Computed values

1. wurtzite GaN alloyed with Be and Hf at 16.7% and 16.7% of the cation sites, respectively, cell relaxed to zero stress, single Ga32Be8Hf8N48 SQS, all units switched together via the layered hexagonal phase: r2SCAN+rVV10 (remark: not checked against measurements) switching barrier 295.5 meV per formula unit, energy of the reversed state relative to the start, with the dopants left in place -0.9 meV per formula unit, spontaneous polarization (half the charge switched along c) 125.0 μC/cm²
2. a-InGaO (In:Ga = 1:1), O atom (bonded to 2 In and 1 Ga at 1.81 to 2.03 Å), quenched, defect-free, sample ID 7: r2SCAN with semicore states (remark: such values missed their lab check; a learned potential made the glass) quadrupole coupling C_Q of ¹⁷O 4.90 MHz
3. uncoated RuAl(110) substrate, ordered monolayer of the carboxylic acid C7HF5O2 (R-COOH → RCOO* + ½ H2, R = pentafluorophenyl), grafting density 3.99 molecules/nm², 2 per simulation cell: BEEF-vdW on rev-vdW-DF2 geometries (remark: not checked against measurements; r2SCAN+rVV10's magnetism here may be an artefact) reaction energy per molecule (from the uncoated surface and the gas, negative if favourable) -1.57 eV, work function of the uncoated surface 4.92 eV
4. unpassivated (110) face of rutile-structured SnO2, ordered monolayer of the amine C10H6F17N (R-NH2 → RNH2*, R = 1H,1H,2H,2H-perfluorodecyl), grafting density 2.33 molecules/nm², 1 per simulation cell: r2SCAN+rVV10 on rev-vdW-DF2 geometries (remark: not checked against measurements; sensitive to the slab's thickness) reaction energy per molecule (from the uncoated surface and the gas, negative if favourable) -2.95 eV
5. 4H-SiC(0001), with one H on each top Si atom, reaction Si-H* + WF6 → Si-WF5* + HF (ligand exchange on a hydrogen-ended surface), 0.98 nm² cell: transition-state theory on r2SCAN+rVV10 (remark: not checked against measurements; a lower path may exist; on the hexagonally stacked one of this polytype's two terraces) log10 of the rate of crossing the barrier in s⁻¹ (from the gas at 1 Torr, per free site, 100 °C) -36.8, log10 of the rate of crossing the barrier in s⁻¹ (from the gas at 1 Torr, per free site, 200 °C) -28.7, log10 of the rate of crossing the barrier in s⁻¹ (from the gas at 1 Torr, per free site, 300 °C) -23.3, log10 of the rate of crossing the barrier in s⁻¹ (from the gas at 1 Torr, per free site, 400 °C) -19.5, log10 of the rate constant of crossing the barrier in s⁻¹ (from the adsorbed state, 100 °C) -28.4, log10 of the rate constant of crossing the barrier in s⁻¹ (from the adsorbed state, 200 °C) -19.8
6. m-HfO2, complex formed by a tungsten atom occupying a hafnium lattice site and an oxygen self-interstitial, charge +1, spin 1/2, about C1 symmetry, nucleus: O with 3 Hf at 2.03 to 2.17 Å, 2.58 Å from the atom with the most spin: r2SCAN on HSE06 geometries (remark: this charge is never the stable one) net spin on the atom (in its Voronoi cell) 0.031 electrons
7. a-GaZnO (Ga:Zn = 1:1), Ga atom (bonded to 4 O; 3.37 Å from the defect) at an O vacancy (charge +2; the missing O was bonded to 2 Ga and 1 Zn; nearest metals Ga at 2.0 Å, Ga at 2.1 Å, Zn at 2.5 Å, Ga at 3.3 Å and Ga at 3.4 Å): LAK on r2SCAN geometries (remark: such values missed their lab check; a learned potential made the glass; the sign means little, as η is near 1) quadrupole coupling C_Q of ⁷¹Ga 12.3 MHz
8. [TiCl3(OH)(H2O)2]/[TiCl3(OH)(H2O)2]⁻ couple in aqueous solution: ωB97M-V/SMD//B3LYP-D4 with 12 explicit outer waters (remark: the method's mean absolute error on like measurements is 0.19 V) standard reduction potential vs SHE 0.27 V
9. Rh (space group Fm-3m, No. 225), vacancy-mediated migration of bismuth, substituting for Rh, as a complex with a vacant Rh site: optB86b-vdW on r2SCAN geometries (remark: the same calculation in r2SCAN missed its lab check on differences between solutes) activation energy of diffusion with equilibrium vacancies 3.35 eV, activation energy of diffusion at a fixed vacancy concentration 1.31 eV
10. a bilayer of GaSe-type In2SSe (S-In-In-Se from the bottom) in AbbA BccB stacking, sites lettered from the bottom, anions in capitals: rev-vdW-DF2 (remark: not checked against measurements) electrostatic potential step (vacuum above minus below) 395.1 mV, interlayer shear mode of rigid layers 14.3 cm-1, interlayer breathing mode of rigid layers 24.7 cm-1
11. CuAl2 (θ phase) (211) twin boundary with Zn on Cu sites, Cu substitutional site, 0.7 Å off the boundary plane, 1 solute/0.74 nm²: r²SCAN (remark: not checked against measurements) segregation energy from a substitutional site in bulk CuAl2 (negative if bound) -0.19 eV
12. a-InZnO (In:Zn = 1:2), Zn atom (neighbours O at 1.98, 1.99, 1.99 and 2.08 Å; H at 1.83 Å; nearest metal Zn at 2.91 Å; 1.83 Å from the defect) at interstitial H (charge -1; as H on metal; nearest metals Zn at 1.8 Å, In at 1.9 Å, In at 2.3 Å, Zn at 2.8 Å and Zn at 3.2 Å): LAK ΔSCF on r2SCAN geometries (remark: not checked against measurements; a learned potential made the glass; usually not the lowest form at this charge; includes a lasting rearrangement of the glass; without the cell's charged background, about 0.2 eV higher per unit of positive charge) core-level Zn 2p binding-energy shift (relative to its element's mean in the defect-free film) -0.13 eV
13. hexagonal La2O3, complex formed by a silicon atom occupying a lanthanum lattice site and an oxygen self-interstitial, charge 0, spin 1/2, about C1 symmetry, nucleus: O with 4 La at 2.31 to 2.54 Å, part of the defect, 5.75 Å from the atom with the most spin: r2SCAN on HSE06 geometries (remark: this charge is never the stable one) quadrupole coupling eQVzz/h of ¹⁷O -1.17 MHz, net spin on the atom (in its Voronoi cell) 0.000 electrons
14. a-SiO2 (1 OH per 6 Si, Si36O75H6 supercell), reaction Si-O + H2S → Si-SH + H-O of one molecule with one Si-O bond, single 1.63 Å bond picked for low TS energy, attacked Si 4-fold coordinated by O, leaving O 2-fold coordinated by Si, bond angle at that O 136°: r2SCAN+rVV10 (remark: this method missed its lab check on reaction energies; the glass is a bond-switching model) free energy of reaction (each gas at 1 bar, 25 °C) 1.00 eV, free energy of reaction (each gas at 1 bar, 400 °C) 1.59 eV, free energy of reaction (each gas at 1 bar, 900 °C) 2.31 eV
15. bare rutile-phase TiO2 (110) substrate, surface Ti atom (bonded to 5 O, and to S of the adsorbate; 1.0 Å below the adsorbate-free surface's top heavy atom) beside the adsorbed product of the step H2S → SH* + H* (H2S dissociates at a bond to H), surface coverage 0.87 nm⁻²: r2SCAN ΔSCF on r2SCAN+rVV10 geometries (remark: its lab check passed, but had no case like this; its calibration, in a metal, may not carry over; the product may have lower forms; less sure for a transition metal in a compound) core-level Ti 2p3/2 binding energy (from the vacuum level of the adsorbate-free surface, calibrated to one measured line) 463.64 eV
16. Cu migration along the fcc Al Σ11 (332)[1-10] symmetric tilt GB: r²SCAN (remark: this method missed its lab check) segregation energy from its most stable site in bulk Al (negative if bound) -0.46 eV
17. MFM capacitor at V = 0 (film: Pca21 Hf0.5Zr0.5O2 (001), both electrodes: TiN (111) with Ti termination), 8 cation layers, ordered alloy, rock-salt TiN pseudomorphic to the film, abrupt, single domain, P = 0 for cubic fluorite, electrode metal of the first plane at the top interface substituted by Ta, P pointing at the top interface: r2SCAN+rVV10 (remark: the same calculation in HSE06 missed its lab check) electron barrier (interface that the polarization points away from) 0.95 eV, electron barrier (interface that the polarization points toward) 1.33 eV, hole barrier (interface that the polarization points away from) 3.66 eV, hole barrier (interface that the polarization points toward) 3.29 eV
18. gaseous Mo(NtBu)F, name: (tert-butylimido)fluoromolybdenum: CCSD(T)//ωB97X-D3(BJ) (remark: not checked against measurements; spin-contaminated) vertical ionization energy 7.94 eV
19. reaction [Ru(OH)4(H2O)2] + NO3⁻ + H⁺ ⇌ [Ru(NO3)(OH)3(H2O)2] + H2O in aqueous solution, ligand, in any protonation state: nitrate: r2SCAN-D4/SMD//B3LYP-D4 with no outer waters and a literature proton hydration energy (remark: not checked against measurements, and ωB97M-V/SMD's mean absolute error on binding constants is 9.3 log units) log10 of the equilibrium constant at 25 °C 5.3
20. SiH4 adsorbed on the Si-terminated Mo3Si(110) surface pre-covered by 5.9 I nm⁻², in-plane cell area 1.35 nm²: r2SCAN+rVV10//rev-vdW-DF2 (remark: the same calculation in rev-vdW-DF2 missed its lab check on clean surfaces; it binds differently on the clean surface) change in adsorption energy from the clean surface (positive if weaker) 1.35 eV
21. CoSi2(111) with Si–Co–Si trilayer termination and 12.8 O atoms nm⁻² adsorbed on the initially clean surface, removal of one surface atom as SiO(g), surface area of 1.10 nm² per cell: r2SCAN+rVV10 (remark: not checked against measurements; a rebuilt layer, which a real surface needn't reach; an upper bound) removal energy (at the easiest site found, with any ligands taken from the surface) 4.94 eV
22. initially bare amorphous InGaZnO4, then modified (O replaced by 2 Br: 3.4 per nm²), recoil ejection of InBr from the surface, kick along the outward normal to the group InBr as a whole, which has 3 In-O and 2 In-Br bonds to the surface and whose In lies 1.86 Å below the highest atom, 1.16 nm² cell at 0 K, one trajectory after a recoil of 8.879 eV, the departing fragment being the kicked atoms with any ligands that hung on them, less any that have broken away: r2SCAN molecular dynamics (remark: a learned potential made the glass) magnetic moment within the departing fragment's atomic spheres (at 20.04 fs) 0.00 μB, magnetic moment within the departing fragment's atomic spheres (at 38.04 fs) 0.00 μB, magnetic moment within the departing fragment's atomic spheres (at 59.04 fs) 0.00 μB, magnetic moment within the departing fragment's atomic spheres (at 86.04 fs) 0.00 μB, magnetic moment within the departing fragment's atomic spheres (at 116.04 fs) 0.00 μB, magnetic moment within the departing fragment's atomic spheres (at 152.04 fs) 0.17 μB
23. zinc-blende SiGe (space group F-43m), Co on Si's site, an ordered alloy, charge -1, spin 1, about Cs symmetry, nucleus: Si with 4 Ge at 2.41 to 2.42 Å, 3.85 Å from the atom with the most spin, mean of 2 alike: r2SCAN on HSE06 geometries net spin on the atom (in its Voronoi cell) -0.014 electrons
24. wurtzite AlN (space group P63mc, No. 186), complex formed by a carbon atom occupying a nitrogen lattice site and an yttrium atom occupying an aluminum lattice site, ground-state structure at each charge state q: HSE (remark: not checked against measurements) lowest principal value of the elastic dipole (positive if it expands the crystal) (charge 0) 13.3 eV, middle principal value of the elastic dipole (positive if it expands the crystal) (charge 0) 24.6 eV, highest principal value of the elastic dipole (positive if it expands the crystal) (charge 0) 24.6 eV
25. a-InGaZnO (In:Ga:Zn = 2:1:2), In atom (bonded to 5 O; 3.37 Å from the defect) at an O vacancy (charge 0; the missing O was bonded to 2 Ga and 1 Zn; nearest metals Ga at 1.3 Å, Zn at 1.9 Å, Ga at 2.7 Å, Zn at 2.8 Å and In at 3.4 Å): r²SCAN (remark: not checked against measurements; a learned potential made the glass; includes a lasting rearrangement of the glass; with the core hole its sign may differ) initial-state In 1s binding-energy shift (relative to its element's mean in the defect-free film) 0.06 eV, initial-state In 1s binding-energy shift (relative to the same atom without the defect) -0.18 eV
26. Si(110) with adsorbed H covering the rest of the surface, band of the Ge-H stretch of GeH bonded to Ge and two Si (one mode per cell) at the reacting site before the step Br* + H* → HBr(g) (at two bonded surface atoms (Ge-Br and Ge-H)), in-plane cell area of 1.3 nm²: rev-vdW-DF2 (remark: not checked against measurements) infrared intensity (per cell, field normal to the surface) 10 km/mol
27. reaction Ni(dmap)2* → Ni(CH3N(CH3)CH2C(CH3)O)(dmap)* + H* on Ni/Si-terminated NiSi(111) precovered with 2.6 H per nm², 1.54 nm² cell, dmap: 1-dimethylamino-2-propoxide: rev-vdW-DF2 (remark: this method missed its lab check on clean surfaces' barriers; the layer rearranges into a higher form than its reference, and a lower one may exist; the clean surface was searched harder than the layer) energy of the transition state less that on the clean surface, both relative to the gas 0.61 eV
28. gaseous NiI(NH2), name: amidoiodonickel: G0W0@ωB97X-D3(BJ)//ωB97X-D3(BJ) (remark: not checked against measurements) binding energy of occupied level 19 (counted from the highest, with levels of like energy grouped) 17.1 eV, binding energy of occupied level 20 (counted from the highest, with levels of like energy grouped) 20.4 eV, binding energy of occupied level 21 (counted from the highest, with levels of like energy grouped) 20.5 eV, binding energy of occupied level 22 (counted from the highest, with levels of like energy grouped) 26.7 eV
29. cerium-doped zinc blende Zn0.67Mg0.33O, 4.17% of cation sites, with vacancy compensation on 4.17% of cation sites, zero stress, one Zn28Mg16Ce2O48 special quasirandom structure (SQS): LDA (remark: not checked against measurements) energy relative to the wurtzite phase 22.7 meV per formula unit
30. a-InGaZnO (In:Ga:Zn = 2:1:3), O atom (neighbours In at 2.16 Å (which has 6 O), In at 2.17 Å (6 O), In at 2.19 Å (5 O), In at 2.20 Å (5 O); 2.98 Å from the defect) at an O vacancy (charge +2; the missing O was bonded to 2 In and 2 Zn; nearest metals In at 2.3 Å, In at 2.6 Å, Zn at 2.7 Å, Zn at 3.0 Å and Zn at 3.1 Å): LAK ΔSCF on r2SCAN geometries (remark: not checked against measurements; a learned potential made the glass; without the cell's charged background, about 0.2 eV higher per unit of positive charge) core-level O 1s binding-energy shift (relative to its element's mean in the defect-free film) 0.49 eV
31. diamond (C), carbon self-interstitial, spin-polarized, total moment 0 μB at charge state 0 and 1 μB at charge state -1: DD-r2SCAN (remark: the spin is unsure; may be a broken-symmetry spin state; such values missed their lab check) relaxation energy (charge 0, from the geometry of charge -1) 0.06 eV, Huang Rhys factor (charge 0, from the geometry of charge -1) 0.66, effective phonon energy (charge 0, along the 0/-1 configuration coordinate) 96 meV, relaxation energy (charge -1, from the geometry of charge 0) 0.06 eV, Huang Rhys factor (charge -1, from the geometry of charge 0) 0.65, effective phonon energy (charge -1, along the 0/-1 configuration coordinate) 95 meV
32. BPSG (Si28B6P4O75 model, Si:B:P = 14:3:2), reaction B-O + HBr → B-Br + H-O of one molecule with one B-O bond, single representative site, bond length 1.35 Å, bond angle 142° at the leaving O, nearest neighbors 3 O for the attacked B and 1 B and 1 Si for the leaving O: PBE0-D3(BJ) on r2SCAN+rVV10 geometries (remark: the glass is a bond-switching model) computed gap of the cell at Γ (before the molecule comes) 7.81 eV, computed gap of the cell at Γ (with the molecule beside it, before it reacts) 7.21 eV, computed gap of the cell at Γ (in the product) 7.33 eV